Formula	Space group	Functional	Result
AgSe6Br2	P-1, triclinic	HSE	formation energy -0.09 eV/atom
ZrSi2	Cmcm	Meep, on r²SCAN	contrast of the mask's dense lines 91.6 %; mask's difference in best focus between two pitches 8.9 nm